First-principles data

compound; symmetry; system; experiment; method; result
As2 Na1 Sn2; R-3m; -; -; r2SCAN; "theoretical density 5.25 g cm⁻³; E_hull (compound itself excluded from the hull) -12 meV atom⁻¹; atomization energy per atom 2.98 eV atom⁻¹; D(E_F) 0.30 per eV per atom"
C3 Ta1 Ti2; P-3m1; -; -; r2SCAN; "theoretical density 8.25 g cm⁻³; E_hull (compound itself excluded from the hull) 20 meV atom⁻¹; atomization energy per atom 7.62 eV atom⁻¹; D(E_F) 0.23 per eV per atom"
Tl2CaSe2; Ibam; -; -; rev-vdW-DF2; "theoretical density 6.29 g cm⁻³; E_hull (compound itself excluded from the hull) 189 meV atom⁻¹"
Mg38GeO40; Pm; -; -; HSE06; "theoretical density 3.67 g cm⁻³; E_hull (compound itself excluded from the hull) 18 meV atom⁻¹"
Co1 Ni1 O2; R-3m; -; -; r2SCAN+U; "theoretical density 6.61 g cm⁻³; E_hull (compound itself excluded from the hull) 2 meV atom⁻¹"
SmMnSi2; Cmcm; -; -; r2SCAN; "theoretical density 6.05 g cm⁻³; E_hull (compound itself excluded from the hull) -11 meV atom⁻¹; D(E_F) 0.28 per eV per atom"
Na3HgRu4O12; R3; -; -; r2SCAN; "theoretical density 5.78 g cm⁻³; E_hull (compound itself excluded from the hull) 38 meV atom⁻¹; atomization energy per atom 4.39 eV atom⁻¹; D(E_F) 0.28 per eV per atom"
Al1 Ge3 Te5; P3m1; spin-restricted; -; r2SCAN+rVV10; "theoretical density 5.96 g cm⁻³; atomization energy per atom 3.33 eV atom⁻¹; D(E_F) 0.28 per eV per atom"
Zr4W3Re5; R-3m; -; -; PBEsol; "theoretical density 14.62 g cm⁻³; E_hull (compound itself excluded from the hull) 25 meV atom⁻¹; D(E_F) 0.88 per eV per atom"
Cu1 Dy1 Pb1 Se3; Pnma; -; Cu1 Dy1 Pb1 Se3 (orthorhombic): density 7.734 g/cm³ (calculated from X-ray cell); r2SCAN; "theoretical density 7.65 g cm⁻³; E_hull (compound itself excluded from the hull) -10 meV atom⁻¹"
Bi3 Ge1 Mo1 O12 V1; Cc; -; -; r2SCAN; "theoretical density 7.34 g cm⁻³; E_hull (compound itself excluded from the hull) -5 meV atom⁻¹; atomization energy per atom 4.95 eV atom⁻¹"
Li1 Lu32 N1 O45; P1; spin-restricted; -; r2SCAN; "theoretical density 9.41 g cm⁻³; atomization energy per atom 7.13 eV atom⁻¹"